Simulation summary

## C2H2N6 (#14)
DD-r²SCANH results
DD-r2SCANH minimum direct gap minus fundamental gap: 0.00 eV